First-principles data

formula  symmetry  method  formation enthalpy [eV/atom]
orthorhombic Sr3Co2O5Br2  Imm2  r2SCAN+U+rVV10  -2.19